Computed values

SCAN gives rhombohedral ordered HgS0.2Te0.8 (space group R3m) (remark: doubtful) a DOS within ~0.2 eV of E_F of 0.051 states/eV per atom. BLYP predicts that tetragonal FeCo3PtNi3 (space group P4mm) (+1% uniaxial strain along [001]) has a DOS within ~0.2 eV of E_F of 1.040 states/eV per atom, a spin polarization around the Fermi energy of -65.93 % and a maximum local spin moment of 2.734 Bohr magnetons. DFT-PBEsol gives rhombohedral ErNbO2 (space group R-3m) a DOS within ~0.2 eV of E_F of 1.727 states/eV per atom, an average electron speed at the Fermi level of 1.313 10⁵ m/s, a spin polarization around the Fermi energy of -75.53 % and a maximum local spin moment of 2.342 Bohr magnetons. MS2 gives a freestanding sheet of MoZrSe2Te2 a DOS within ~0.2 eV of E_F of 0.483 states/eV per atom, a spin polarization around the Fermi energy of 6.81 % and a maximum local spin moment of 1.104 Bohr magnetons. DFT (LDA) gives trigonal Sn3SSe2 (space group P-3m1) (on the lattice of Pb3SSe2) a DOS within ~0.2 eV of E_F of 0.437 states/eV per atom. DFT-r2SCAN predicts that tetragonal Mo3Al5 (space group P4/mmm) (+3% shear strain between [110] and [001]) has a DOS within ~0.2 eV of E_F of 0.607 states/eV per atom, a strain energy of 3.864 meV per atom and a shear stress component of 2.716 GPa. DFT-PBE gives monoclinic Fe2PtNi (space group P2/m) (+1.5% uniaxial strain along [010]) a DOS within ~0.2 eV of E_F of 0.920 states/eV per atom, a spin polarization around the Fermi energy of -60.88 %, a maximum local spin moment of 2.851 Bohr magnetons, a strain energy of 1.767 meV per atom and a stress along the uniaxial loading direction (positive for tension) of 2.461 GPa. DFT-r2SCAN predicts that tetragonal NaSnP (space group P4/nmm) has a DOS within ~0.2 eV of E_F of 0.463 states/eV per atom. DFT-PBEsol gives rhombohedral Pt2Cu3 (space group R-3m) (+2% biaxial strain in the (11-20) plane) a DOS within ~0.2 eV of E_F of 0.496 states/eV per atom. DFT-PBE predicts that hexagonal LaPt3B (space group P6/mmm) has a DOS within ~0.2 eV of E_F of 0.421 states/eV per atom. PBE+D3(BJ) predicts that V2SSe2Te (space group P3m1) has a DOS within ~0.2 eV of E_F of 0.512 states/eV per atom, a spin polarization around the Fermi energy of -46.10 % and a maximum local spin moment of 0.848 Bohr magnetons. AM05 gives TiBO3 (space group R-3c) (on the lattice of LuBO3) a DOS within ~0.2 eV of E_F of 0.851 states/eV per atom, a spin polarization around the Fermi energy of 100 % and a maximum local spin moment of 0.990 Bohr magnetons. LDA+SOC predicts that monoclinic PdPtNi2Si4 (space group Pm) (+3% uniaxial strain along [010]) has a DOS within ~0.2 eV of E_F of 0.258 states/eV per atom. DFT-PBE predicts that cubic LuY (space group Pm-3m) has a DOS within ~0.2 eV of E_F of 2.136 states/eV per atom, an average electron speed at the Fermi level of 2.612 10⁵ m/s and a relative total energy (P-6m2 phase taken as zero) of 111.2 meV per atom. DFT (LDA) gives hexagonal ordered Ta0.5Nb0.5STe (space group P-6m2) (+1.5% biaxial strain in the (0001) plane) a DOS within ~0.2 eV of E_F of 0.837 states/eV per atom. PBE+D3(BJ) gives tetragonal GePb3 (space group P-4m2) (at 2 GPa) a DOS within ~0.2 eV of E_F of 0.266 states/eV per atom. DFT-PBEsol gives Sr2ZrNbO6 (space group P4/mmm) a DOS within ~0.2 eV of E_F of 0.250 states/eV per atom. WC gives a freestanding sheet of FeI2 a DOS within ~0.2 eV of E_F of 1.032 states/eV per atom, a spin polarization around the Fermi energy of -99.86 %, an average two-dimensional elastic modulus E_2D of 36.56 N/m and a maximum local spin moment of 3.484 Bohr magnetons. DFT-PBE predicts that tetragonal CuFeOTe (space group P4/nmm) has a DOS within ~0.2 eV of E_F of 0.894 states/eV per atom, a spin polarization around the Fermi energy of -56.32 % and a maximum local spin moment of 3.096 Bohr magnetons. DFT (LDA) gives B2 NiAl a DOS within ~0.2 eV of E_F of 0.396 states/eV per atom and an average electron speed at the Fermi level of 7.241 10⁵ m/s. AM05 gives Au (space group Im-3m) (remark: doubtful) a DOS within ~0.2 eV of E_F of 0.279 states/eV per atom. DFT (LDA) gives Li3Ag (space group Fm-3m) (+0.8% biaxial strain in the (001) plane) a DOS within ~0.2 eV of E_F of 0.378 states/eV per atom and an average electron speed at the Fermi level of 7.351 10⁵ m/s. DFT-PBE gives Pt2Ni2Ga3Al3 (space group Pm) (+1.5% biaxial strain in the (001) plane) a DOS within ~0.2 eV of E_F of 0.230 states/eV per atom, a strain energy of 5.114 meV per atom and an average in-plane stress (σ_xx + σ_yy)/2 (tensile > 0) of 3.498 GPa. DFT-PBE predicts that orthorhombic HAuO2 (space group Pnnm) (at 10 GPa) has a DOS within ~0.2 eV of E_F of 0.398 states/eV per atom and a H − H(Pmn21) of 3.630 meV per atom.